DFT results

Within r2SCAN with HSE06 band edges, the Nb_Ti defect in double perovskite lanthanum zinc titanate (remark: further charges may be stable) is found to have an E(0/+1) - E_VBM of 4.04 eV and an E_CBM - E(0/+1) of 0.65 eV.

Within r²SCAN, PtIrHfMg (I4̄m2) is found to have a hafnium electric field gradient (Vzz) of -4.86 ×10²¹ V/m².

Fe₂TiB₂ (I4/mmm) was studied in r2SCAN+SOC, where its MAE density equals 0.63 MJ/m³, its MCA energy equals 0.096 meV per magnetic atom, its μ₀H_a equals 1.7 T, its magnetic hardness parameter √(K/(μ₀M_s²)) equals 0.96 and its BH_max limit equals 174 kJ/m³.

The 189Os Mössbauer spectrum of SrY6OsBr12 (R-3) was studied in r2SCAN+rVV10, where its Os quadrupole coupling constant equals 16.47 mm/s, its osmium electric field gradient (Vzz) equals 23.1 ×10²¹ V/m² and its (Vxx − Vyy)/Vzz at the Os site equals 0.00.

Hole carriers in beryllium sulphide (BeS) (P6₃mc) was studied in r2SCAN+SOC, where its Seebeck coefficient α for a doping density of 1e+18/cm³ at 300 K equals 527 uV/K, its Seebeck coefficient α for a doping density of 1e+19/cm³ at 300 K equals 332 uV/K, its Seebeck coefficient α for a doping density of 1e+20/cm³ at 300 K equals 165 uV/K and its Seebeck coefficient α for a doping density of 1e+21/cm³ at 300 K equals 68 uV/K.

Within r2SCAN+U+rVV10 shifted to the HSE06 gap, MnLi₂Br₅ (Cm) is found to have a linear absorption coefficient (direct transitions, 589 nm) of 17 per μm.

Within r2SCAN with HSE06 band edges, the Pb_Bi defect in BiB₂O₄F (P3₂) (defect formation energy minimized over growth conditions) is found to have a formation energy ΔEf with the Fermi level at the center of the bandgap of 0.04 eV.

Within r2SCAN+SOC, AgGaCr4S8 (F-43m) is found to have a Cr orbital magnetic moment (spin quantization axis along c) of -0.017 μB.

Within r2SCAN shifted to the HSE06 gap, Mo₄GaSe₈ (F4̄3m) is found to have a long-wavelength refractive index of 3.47, an optical dielectric constant of 12.0, an index of refraction n for 589 nm light of 3.82, a direct absorption edge (α = 1 μm⁻¹) of 1.13 eV, a calculated absorption threshold measured from the band-gap energy of 0.10 eV and a direct absorption edge (α = 10 μm⁻¹) of 1.96 eV.

CuAlSe2 (R3m) was studied in r²SCAN, where its vib. free energy (200 K) equals 7 meV atom⁻¹.

Within r²SCAN, the V_Ge⁰ defect in Fe₆NbGe₆ (P6/mmm) (2d site at (1/3, 2/3, 0.5), Ge-rich limit) is found to have a defect formation energy of 0.98 eV.

Hole carriers in SnScSe₃ (Cmc2₁) was studied in HSE06+SOC, where its Seebeck coefficient α for a doping density of 1e+18/cm³ at 600 K equals 4 uV/K and its Seebeck coefficient α for a doping density of 1e+19/cm³ at 600 K equals 4 uV/K.

Cu₂Pd₈Ni (C2/m) was studied in r²SCAN, where its modulus of the copper nuclear quadrupole coupling e²Qq/h equals 3.49 MHz and its highest-frequency Cu NQR line equals 1.85 MHz.

Within r2SCAN+rVV10, OsPbAg₂Cl₈ (P2/m) is found to have an osmium electric field gradient (Vzz) of 16.0 ×10²¹ V/m² and a (Vxx − Vyy)/Vzz at the Os site of 0.79.

Within r²SCAN, IrFe₃P₂ (Pmc2₁) is found to have an iridium electric field gradient (Vzz) of 12.8 ×10²¹ V/m², a (Vxx − Vyy)/Vzz at the Ir site of 0.25, a modulus of the iridium nuclear quadrupole coupling e²Qq/h of 253 MHz and a highest-frequency Ir NQR line of 128 MHz.

Within r2SCAN+SOC, Mn3GeC (Cmcm) is found to have a MAE density of 0.055 MJ/m³ and a MCA energy of 0.0067 meV per magnetic atom.

The Mn_Nb defect in barium aluminum niobate (Ba₂AlNbO₆) (Fm3̄m) (defect formation energy minimized over growth conditions) was studied in r2SCAN with HSE06 band edges, where its formation energy E_f of the defect with charge +2 for a Fermi level at the top of the valence band equals 0.84 eV, its formation energy E_f of the defect with charge +1 for a Fermi level at the top of the valence band equals 1.40 eV, its formation energy E_f of the defect with charge 0 for a Fermi level at the top of the valence band equals 2.17 eV, its formation energy E_f of the defect with charge -1 for a Fermi level at the top of the valence band equals 3.21 eV, its formation energy E_f of the defect with charge -2 for a Fermi level at the top of the valence band equals 6.21 eV and its formation energy E_f of the defect with charge -3 for a Fermi level at the top of the valence band equals 9.64 eV.

Within r2SCAN+SOC, Fe₁₄TiGe (Cmmm) is found to have a MAE density of 0.24 MJ/m³, a MCA energy of 0.021 meV per magnetic atom, a μ₀H_a of 0.29 T, a magnetic hardness parameter √(K/(μ₀M_s²)) of 0.27 and a BH_max limit of 412 kJ/m³.

Within HSE06, Cs2US2Cl2 (I4/mmm) is found to have a calculated Eg (direct) of 2.57 eV.

YMgCo (P-62m) was studied in r2SCAN+SOC, where its Y orbital magnetic moment (spin quantization axis along c) equals -0.003 μB and its orbital magnetic moment of yttrium with spins along the a axis equals -0.007 μB.

V on Mg's site in MgSe2O5 (Pbcn) was studied in r2SCAN with HSE06 band edges, where its ZPL energy for hole capture by the 0 charge state equals 2.73 eV, its structural relaxation energy after a defect of charge 0 captures a hole equals 0.86 eV, its average phonon energy for hole capture in charge state 0 equals 74 meV, its lower bound on the Huang–Rhys factor S for hole capture in charge state 0 equals 11.5, its classical hole capture barrier (q = 0) equals 1.03 eV and its peak photon energy emitted if hole capture by the 0 charge state is radiative equals 1.87 eV.

Within r²SCAN, the 193Ir nuclear gamma resonance (NGR) spectrum of SnIrMg (Pnma) is found to have an Ir quadrupole splitting of 1.38 mm/s, an iridium electric field gradient (Vzz) of 8.59 ×10²¹ V/m² and a (Vxx − Vyy)/Vzz at the Ir site of 0.53.

MoPt4Cu (C2/m) was studied in r²SCAN, where its (Vxx − Vyy)/Vzz at the Mo site equals 0.37.

UY₃Rb₃Se₈ (R3̄m) was studied in r2SCAN+rVV10, where its calculated Eg equals 0.79 eV.